DFT results

Within DFT-r2SCAN, orthorhombic Pd2Ta (Immm, No. 71) (-2.25% biaxial strain parallel to (100), zero out-of-plane strain) is found to have a mean density of states in a window of roughly ±0.2 eV centred on E_F of 0.529 states/eV per atom, a mean Fermi velocity ⟨v_F⟩ of 5.455 10⁵ m/s, a strain energy of 27.10 meV per atom and an average in-plane stress (tensile positive) of -13.23 GPa. Within MS1, tetragonal Rh2CaSrGe2 (P4mm, No. 99) is found to have a mean density of states in a window of roughly ±0.2 eV centred on E_F of 0.564 states/eV per atom. orthorhombic Mo5Cu (Cmmm, No. 65) was studied in r2SCAN+SOC, where its mean density of states in a window of roughly ±0.2 eV centred on E_F equals 0.958 states/eV per atom. cubic CuAgSb (F-43m, No. 216) (ε_biax = -1.5% in the (001) plane) was studied in DFT-PBEsol, where its mean density of states in a window of roughly ±0.2 eV centred on E_F equals 0.327 states/eV per atom, its mean Fermi velocity ⟨v_F⟩ equals 10.09 10⁵ m/s, its strain energy equals 1.925 meV per atom and its average in-plane stress (tensile positive) equals -1.358 GPa.